Simulation summary

Ta(110) (clean surface), ordered monolayer of the alkyne C14H26 (R-C≡CH → RCC* + ½ H2, R = dodecyl), 4.35 × 10¹⁴ molecules/cm², 1 per cell; rev-vdW-DF2; number of gauche bonds in the tails: 0 per cell; mean number of bonds to the surface: 6 per molecule; mean bond length from the molecule's C to the surface's Ta: 2.24 Å
hydroxylated α-Al2O3(1-102), with 4.1 terminal OH and 4.1 bridging OH per nm², ordered monolayer of the silanetriol C4H12O3Si (O-H* + R-Si(OH)3 → O-Si(OH)2R* + H2O, R = butyl), 4.11 molecules per nm², 1 per cell; rev-vdW-DF2 (remark: the silanes aren't cross-linked); number of gauche bonds in the tails: 0 per cell; mean number of bonds to the surface: 2 per molecule; bond length from the molecule's Si to the surface's O: 1.64 Å; bond length from the molecule's O to the surface's Al: 1.92 Å
unmodified ZrN (100) surface, ordered monolayer of the carboxylic acid C13H26O2 (R-COOH → RCOO* + ½ H2, R = dodecyl), 3.82 × 10¹⁴ molecules/cm², 2 per cell; rev-vdW-DF2; number of gauche bonds in the tails: 0 per cell; mean number of bonds to the surface: 2 per molecule; mean bond length from the molecule's O to the surface's Zr: 2.21 Å
unmodified AlN (10-10) surface, ordered monolayer of the phosphonic acid C18H39O3P (R-PO(OH)2 → RPO3H* + H*, R = octadecyl, H* on a surface anion), 2.59 × 10¹⁴ molecules/cm², 2 per cell; rev-vdW-DF2 (remark: protons moved, so the layer isn't quite the equation's product); number of gauche bonds in the tails: 0 per cell; mean number of bonds to the surface: 2 per molecule; mean bond length from the molecule's O to the surface's Al: 1.76 Å
bare W(110), ordered monolayer of the carboxylic acid C12H22O2 (R-COOH → RCOO* + ½ H2, R = undec-10-enyl), 4.04 molecules per nm², 2 per cell; rev-vdW-DF2 (remark: a carboxylate has bent over, and binds through its carbon too); number of gauche bonds in the tails: 0 per cell; mean number of bonds to the surface: 4 per molecule; mean bond length from the molecule's O to the surface's W: 2.15 Å; mean bond length from the molecule's C to the surface's W: 2.45 Å
Si(111), with one OH on each top Si atom, ordered monolayer of the aminosilane C12H29NSi (O-H* + R-SiMe2(NMe2) → O-SiMe2R* + HNMe2, R = octyl), 2.23 × 10¹⁴ molecules/cm², 2 per cell; rev-vdW-DF2; number of gauche bonds in the tails: 0 per cell; mean number of bonds to the surface: 1 per molecule; mean bond length from the molecule's Si to the surface's O: 1.67 Å
Ir(111) (clean surface), ordered monolayer of the carboxylic acid C13H26O2 (R-COOH → RCOO* + ½ H2, R = dodecyl), 4.49 × 10¹⁴ molecules/cm², 2 per cell; rev-vdW-DF2; number of gauche bonds in the tails: 0 per cell; mean number of bonds to the surface: 2 per molecule; mean bond length from the molecule's O to the surface's Ir: 2.11 Å
unmodified MgO (100) surface, ordered monolayer of the carboxylic acid C9H18O2 (R-COOH → RCOO* + H*, R = octyl, H* on a surface anion), 3.25 × 10¹⁴ molecules/cm², 2 per cell; rev-vdW-DF2; number of gauche bonds in the tails: 0 per cell; mean number of bonds to the surface: 2 per molecule; mean bond length from the molecule's O to the surface's Mg: 2.08 Å
bare rutile TiO2(110), ordered monolayer of the carboxylic acid C11H5F17O2 (R-COOH → RCOO* + H*, R = 1H,1H,2H,2H-perfluorodecyl, H* on a surface anion), 2.09 molecules per nm², 2 per cell; rev-vdW-DF2 (remark: sensitive to the slab's thickness); number of gauche bonds in the tails: 0 per cell; mean number of bonds to the surface: 2 per molecule; mean bond length from the molecule's O to the surface's Ti: 2.06 Å
unmodified NiAl (110) surface, ordered monolayer of the alkyne C6H10 (R-C≡CH → RCC* + ½ H2, R = butyl), 4.33 × 10¹⁴ molecules/cm², 1 per cell; rev-vdW-DF2; number of gauche bonds in the tails: 0 per cell; mean number of bonds to the surface: 6 per molecule; mean bond length from the molecule's C to the surface's Al: 2.04 Å; mean bond length from the molecule's C to the surface's Ni: 2.09 Å